Computed values

VWN2 in R-3m, #166 by PET-OMat-S (machine-learned potential) -> energy of formation -0.48 eV per atom
InAlPAs in Pmm2, #25 by PBE -> energy of formation -0.38 eV per atom
iron monosilicide (FeSi) in Fm-3m, #225 by PBE (remark: not the ground state) -> energy of formation 0.27 eV per atom [measured: FeSi (P213): formation enthalpy -19.2 kcal/mol, or -0.416 eV/atom (298 K, listed as formation energy)]
MgGeSi2P4 in I-4 by PBEsol -> energy of formation -0.15 eV per atom
Hf2ZrSiO8 in I-4m2, #119 by MACE-MPA-0+D3(BJ) (machine-learned potential) -> energy of formation -3.34 eV per atom
Ti3VSi8 in Amm2, #38 by PET-OMat-S (machine-learned potential) -> energy of formation -0.49 eV per atom
B5P3As2 in R3m, #160 by LDA -> energy of formation -0.28 eV per atom
MgSnN2 in P-6m2 by WC (remark: doubtful: it includes the strain energy of another functional's geometry) -> energy of formation -0.45 eV per atom
Si2GeSn in P3m1 by LDA (remark: doubtful: it includes the strain energy of another functional's geometry) -> energy of formation 0.15 eV per atom
tantala (Ta2O5) in Pbam, #55 by LDA -> energy of formation -3.10 eV per atom [measured: Ta2O5 (phase not stated): formation enthalpy -2090 kJ/mol (298 K)]
WO3 in P1 by rSCAN (remark: doubtful: it includes the strain energy of another functional's geometry) -> energy of formation -2.27 eV per atom [measured: WO3 (P21/c): formation enthalpy -201.45 kcal/mol (298 K, yellow form)]
Hg4TeSeS2 in Cm, #8 by revPBE -> energy of formation -0.30 eV per atom
PbGe9 in Imm2, #44 by PBEsol -> energy of formation 0.07 eV per atom
SnSSe in R3m, #160 by PBE+D3(BJ) -> energy of formation -0.20 eV per atom
WTiO4 in Cmmm, #65 by PBEsol (remark: doubtful: it includes the strain energy of another functional's geometry) -> energy of formation -2.50 eV per atom
moissanite-6H (silicon carbide) by PBEsol -> energy of formation -0.28 eV per atom [measured: formation enthalpy -65.2 kJ/mol (6H, 298 K)]